tetragonal KN3 | HSEsol (remark: of the electrons alone, at long wavelengths) | real part of the refractive index 1.58 | birefringence 0.227; vs observed: size of the birefringence 0.14 (at 589 nm, approximate value)
chalcopyrite ZnSiP2 | HSEsol (remark: of the electrons alone, at long wavelengths) | real part of the refractive index 3.00 | birefringence 0.00781; vs observed: refractive index 3.06 (at 900 nm, in the basal plane, 300 K), size of the birefringence 0.007 (at 2066 nm, 300 K)